Computed values

| Compound | Case | Method | Remark | Gibbs free energy of the second transition state (H transfer) relative to the separated reactants at 25 °C [kJ/mol] |
|---|---|---|---|---|
| aqueous cleavage of the Si-N bond of SiF3-NHSiH3 (a cluster model of silicon nitride) by water (helped by acetic acid) | 1 M etchant, 3 more waters treated explicitly, associative channel | ωB97M-V/C-PCM//B3LYP-D4 | this method missed its lab check; in ωB97M-V/SMD it lies below a neighboring minimum, so is no barrier from that side | 14.3 |
| cleavage of the Si–O bond in Si(OH)<sub>3</sub>-OH by aqueous HF | 1 M etchant, 3 more waters treated explicitly, associative channel | ωB97M-V/SMD//B3LYP-D4 | this method missed its lab check; in ωB97M-V/SMD it lies below a neighboring minimum, so is no barrier from that side | 30.3 |